Calculated properties

According to DFT (LDA), Xe (xenon) (Im$\bar{3}$m, #229) has an E − E$_{hcp}$ of 12.13 meV atom⁻¹.